Computed values

formula  space group  case  functional  remark  result
monoclinic ZrO2  P21/c  C on O's site next to Si on Zr's site, charge -1, spin 1/2, on the O site with 4 Zr at a mean 2.21 Å, about C1 symmetry, nucleus: Si with 3 O at 1.66 to 1.73 Å and 1 C at 1.86 Å, part of the defect, 1.86 Å from the atom with the most spin  HSE06  this charge is never the stable one  N↑ − N↓ in the atom's Voronoi cell 0.004 electrons; net s-electron spin within the atom's projector augmented-wave sphere -0.005 electrons; atomic p spin population ρ_p (PAW sphere) -0.004 electrons; d-orbital spin population in the atom's PAW sphere 0.005 electrons
hexagonal La2O3  P-3m1  Al on La's site next to interstitial H, charge 0, spin 1/2, about C1 symmetry, nucleus: La with 7 O at 2.33 to 2.92 Å, 3.74 Å from the atom with the most spin  HSE06  this charge is never the stable one; the cell is far too small for this state  N↑ − N↓ in the atom's Voronoi cell 0.111 electrons; net s-electron spin within the atom's projector augmented-wave sphere 0.001 electrons; atomic p spin population ρ_p (PAW sphere) 0.004 electrons; d-orbital spin population in the atom's PAW sphere 0.046 electrons; f-orbital spin population in the atom's PAW sphere 0.008 electrons